Calculated properties

Compound & Symmetry & System & Theory & Formation energy [eV per atom] \\
\hline
MoTc2Be & No. 225 & - & r2SCAN & 0.00 \\
CsMo20Sb8P16 & P-6m2 & - & PBEsol & -0.55 \\
Ag15Cd8MoSi8Te8Se24 & No. 1 & - & r2SCAN+rVV10 & -0.31 \\
Hf8W2Mo3Re10Zn & No. 12 & - & PBEsol & -0.29 \\
Ca3Sc4O9 & Amm2 & - & r2SCAN & -3.60 \\
Au6Ga2Al & No. 189 & treated as non-magnetic & r2SCAN & -0.14 \\
Si2BAs & No. 122 & - & r2SCAN & -0.09 \\
Na3Li3BeS4 & No. 186 & - & HSEsol & -1.29 \\